Calculated properties

amorphous InGaZnO4 of low density (4.75 g/cm³), O atom (neighbours Ga at 1.85 Å (which has 4 O), Zn at 1.96 Å (4 O), In at 2.04 Å (5 O)), defect-free, quenched sample 4, 1 eV broadening, energy scale calibrated to ZnO's measured peak by LAK with a full core hole on r2SCAN geometries (remark: not checked against measurements; a learned potential made the glass) => oxygen K-shell absorption cross-section σ at the spectrum's only peak 1.06 Mb
methylated a-SiO2 slab modeling SiOCH, bearing 2.8 Si-CH3 groups and 1.4 OH groups per nm², reaction O-H* + Si3H8 → O-SiH(SiH3)2* + H2, supercell area 1.45 nm², p_gas = 10 Pa by transition-state theory on HSE06-D3(BJ)//r2SCAN+rVV10 (remark: r2SCAN+rVV10 missed its lab check on sticking probabilities; one patch of a glass that a learned potential made; the slab may have a lower form) => log10 of the net rate per site in s⁻¹ at 150 °C, ignoring competing reactions -11.8, log10 of the net rate per site in s⁻¹ at 250 °C, ignoring competing reactions -9.7, log10 of the net rate per site in s⁻¹ at 350 °C, ignoring competing reactions -8.2, log10 of the net rate per site in s⁻¹ at 450 °C, ignoring competing reactions -7.1
Pca2_1 HfO2 (101) slab in vacuum (12 cation layers), polarized along c, with OH⁻ and H⁺ bound to the positive and negative surfaces respectively, each at a coverage of 1 per 36 Å² by one-shot HSE06 on r2SCAN+rVV10 orbitals and geometries (remark: not checked against measurements; sensitive to the arrangement of H; the k-mesh can miss a band edge) => ionization energy at the positive polar face 7.06 eV, ionization energy (IE) at the face with negative polarization charge 6.66 eV, EA (positive polar face) 1.79 eV, electron affinity E_vac − E_C on the side with negative bound polarization charge 1.39 eV, calculated energy band gap (counting any surface states) 5.27 eV
loss of one O atom from adsorbed MoOBr2 to the Mo(111) surface, leaving MoBr2* and O* by optB88-vdW//rev-vdW-DF2 (remark: this method puts whole depositions too far uphill) => reaction energy with each species adsorbed separately -0.03 eV
β-Si3N4(0001) with 6.0 NH2 and 6.0 NH per nm², etch step (*N)SiF3 + NH3(g) → *NH + SiF3(NH2)(g) (NH3 breaking the last Si-N back bond; once the site has reacted with 2 HF), 1.50 nm² cell by RPBE//r2SCAN+rVV10 (remark: not checked against measurements) => reactant adsorption energy before reaction (negative means binding) -0.21 eV, overall reaction energy, separated reactants to separated products -0.40 eV, E_rxn at the best site found, isolated reactants to isolated products -0.46 eV
bare Ru(0001), surface Ru atom (bonded to H and 9 Ru, and to B of the adsorbate; level with the adsorbate-free surface's top heavy atom; one of 3 alike) beside the adsorbed product of the step BH3 → BH2* + H*, coverage 0.99 per nm² by r2SCAN ΔSCF on r2SCAN+rVV10 geometries (remark: its lab check passed, but had no case like this; the product may have lower forms) => Fermi-referenced Ru 3d5/2 XPS binding energy calibrated to a single measured peak 279.81 eV, Ru 3d5/2 core-level shift with respect to the substrate line -0.19 eV, initial-state component of the Ru 3d5/2 binding energy shift with respect to the substrate line -0.23 eV, relaxation contribution to the Ru 3d5/2 chemical shift with respect to the substrate peak 0.04 eV